At the rev-vdW-DF2 level, an ordered monolayer of the sulfonic acid C8H18O3S (R-SO3H → RSO3* + ½ H2, R = octyl) on Ir(111) (clean surface) (4.49 molecules/nm², 2 per cell) (remark: this kind of calculation missed its lab check; such changes were mostly too negative) shows a work function shift ΔΦ on coating of -1.98 eV.
At the r2SCAN+rVV10 level, SiHMe3 adsorbed on Ge(100)-(2×1), with one OH and one H on each dimer, and every OH on the same side of the row (undissociated, 0.78 molecules/nm²) (remark: at best metastable, as a reacted form is lower in r2SCAN+rVV10) shows a closest nonbonded H···H contact between adsorbate and surface of 1.82 angstrom and a largest Si-H bond length change, adsorbed minus free molecule of 0.013 angstrom.
According to rev-vdW-DF2 on r2SCAN+rVV10 geometries, the reaction Ta-N + CH3OH → Ta-OCH3 + H-N of one molecule with one Ta-N bond in amorphous Ta3N5 (lowest found in a search over such bonds) (remark: barely checked against measurements; a learned potential made the glass; probably about 0.2 eV too low, to judge by coupled cluster on molecules; the search is unsure in glasses with a metal; the molecule may have easier ways to react; the attacked bond doesn't fully break) has a transition-state energy relative to the gas-phase molecule and pristine glass of 1.31 eV.
According to r2SCAN+rVV10 on rev-vdW-DF2 geometries, an ordered monolayer of the carboxylic acid C11H5F17O2 (R-COOH → RCOO* + ½ H2, R = 1H,1H,2H,2H-perfluorodecyl) on bare CoSi2(111), ending in a Si-Co-Si trilayer (2.34 molecules/nm², 2 per cell) (remark: this kind of calculation missed its lab check; such changes were mostly too negative) has a work function shift ΔΦ on coating of -1.24 eV.
At the HSE06 level, an O vacancy with added NH near the a-SiO₂/a-InGaZnO₄ interface (2.2 angstroms inside the InGaZnO₄ (amorphous) from interface 1) (remark: one site in one model; the passivant doesn't stay bonded at the defect; includes a wider rearrangement of the stack; an unsure charge correction; this method missed its lab check) shows a defect level (+5/0) above EV of a-InGaZnO₄ of 1.62 eV.
According to r2SCAN, WC (#187) (WC structure, under uniaxial compressive stress along [21̄1̄0]) has a bond distance r_W–C (bond stretched most by the load, compressive strain 0%) of 2.199 angstrom, a bond distance r_W–C (bond stretched most by the load, compressive strain 0.8%) of 2.194 angstrom, a bond distance r_W–C (bond stretched most by the load, compressive strain 2%) of 2.187 angstrom, a bond distance r_W–C (bond stretched most by the load, compressive strain 4%) of 2.175 angstrom, a bond distance r_W–C (bond stretched most by the load, compressive strain 6%) of 2.164 angstrom and a bond distance r_W–C (bond stretched most by the load, compressive strain 8%) of 2.154 angstrom.
At the PBEsol level, a complex of interstitial oxygen and a zirconium vacancy in Zr₃Al (#221) (remark: not checked against measurements) shows a ΔEf relative to the most stable O site (Zr-rich limit set by E_f = 0 for a native defect) of 1.93 eV, a ΔEf relative to the most stable O site (Al-rich limit set by E_f = 0 for a native defect) of 1.50 eV and a formation energy relative to the most stable O site, at the midpoint of the chemical potential range of 1.71 eV.
According to r2SCAN with a full core hole, an O atom (of a hydroxyl; neighbours Ga at 1.94 Å (which has 4 O), Zn at 2.08 Å (4 O), Zn at 2.11 Å (4 O); H at 0.986 Å; 0.99 Å from the defect) at interstitial H (charge +1; as a hydroxyl; nearest metals Zn at 2.5 Å, Ga at 2.5 Å, Zn at 2.5 Å, Ga at 2.7 Å and Zn at 3.0 Å) in a-InGaZnO₄ at a low density of 5.53 g/cm³ (broadening = 1 eV, energy calibrated to expt. ZnO peak) (remark: such values missed their lab check; a learned potential made the glass) has an O K-edge XANES onset energy at σ = 0.25 Mb of 534.52 eV, an absorption-weighted mean photon energy ⟨E⟩ at the O K edge from 528 to 548 eV of 539.33 eV and a position of the only O K-edge absorption peak of 537.4 eV.
According to r2SCAN+rVV10 on rev-vdW-DF2 geometries, an ordered monolayer of the alcohol C8H18O (R-OH → RO* + H*, R = octyl, H* on a surface anion) on bare RuO2(110) (remark: this kind of calculation missed its lab check; r2SCAN+rVV10's magnetism here may be an artefact; at one density or more, protons moved, so the layer isn't quite the equation's product; at one density or more, without spin, though the layer may be magnetic) has a packing density with the lowest energy per molecule among 2.55, 3.4 and 5.1 of 2.55 molecules/nm².
At the r2SCAN+rVV10 level, the ligand transfer F* + HCl → Cl* + HF, which hands Cl to the added Zn atom (originally bonded to 5 F) on ZnF₂(110) with a single ZnF₂ unit added (1.65 nm² surface cell) shows a Bader charge of the reacting F at the TS of -0.75 e, a Bader charge of the reacting H at the TS of 0.51 e and a Bader charge of the reacting Cl at the TS of -0.45 e.
According to PBEsol ΔSCF on HSE06+D3(BJ) geometries, an O atom (bonded to 1 H at 0.96 Å and 2 Hf at 2.10 to 2.16 Å; bonded to the added H; 1.1 Å into the amorphous HfO2 from the interface) at Cl on S's site with added H (charge 0; spin moment 2 μB; 0.5 Å into the monolayer MoS2 from the interface) in a stack of a-HfO₂/ML-MoS₂ (remark: atoms' shifts narrowly missed their lab check; one small model of the interface; the mean of any spin-split line) has a defect-induced shift in the O 1s binding energy of the same atom of 2.43 eV.
According to PBEsol, palladium atoms randomly occupying ruthenium lattice sites in RuAl (#221) (2.8 defects per 100 lattice sites, i.e. 6% of the Ru sublattice) has a closest Pd···Pd contact of 2.95 angstrom, a minimum Pd–Ru nearest-neighbor distance of 2.94 angstrom, a minimum Pd–Al nearest-neighbor distance of 2.58 angstrom, a closest Ru···Ru contact of 2.94 angstrom, a minimum Ru–Al nearest-neighbor distance of 2.53 angstrom and a closest Al···Al contact of 2.88 angstrom.
At the HSE06 on r2SCAN geometries level, an extra Ag atom in phosphosilicate glass with one P to eight Si (q = +1, mean over supercells) (remark: not checked against measurements; the glass is a bond-switching model) shows a migration barrier over 10 Å from the lowest-energy site of 1.05 eV.
At the ωB97X-D3(BJ) level, the product complex of the gas-phase reaction Ru(C2H5)Cp(CO)2 + Si(OH)3(Si(OH)3) → Ru(Si(OH)3)Cp(CO)2 + Si(OH)3(CH2CH3) (singlet; second reactant: a molecular model of an oxygen vacancy, which is an Si-Si bond; surface modeled: silica) shows an entropy with respect to the infinitely separated reactants (298 K, 1 bar) of -208.9 J/(mol K) and a Hirshfeld charge of the first reactant fragment of 0.14 e.
According to r2SCAN ΔSCF on r2SCAN+rVV10 geometries, an O atom (in C6H14O3V; bonded to V; accepting an H bond from O) of the adsorbed product of the step O-H* + VO(OiPr)3 → O-VO(OiPr)2* + iPrOH on hydroxylated α-Al₂O₃(0001) termination with 15.3 μ-OH/nm² (0.73 nm⁻² coverage) (remark: its lab check passed, but had no case like this; the product may have lower forms) has an O 1s BE shift from the substrate line (initial-state part only) of 2.00 eV.
According to HSE06 on r2SCAN geometries, a Ga atom (bonded to 4 O; 3.72 Å from the defect) at an O vacancy (charge +2; the missing O was bonded to 3 In and 1 Zn; nearest metals In at 2.3 Å, In at 2.3 Å, In at 2.4 Å, Zn at 2.8 Å and Zn at 3.3 Å) in non-crystalline In–Ga–Zn oxide with [In]:[Ga]:[Zn] = 2:1:3 (remark: such values missed their lab check; a learned potential made the glass) has a ⁷¹Ga C_Q of -11.8 MHz.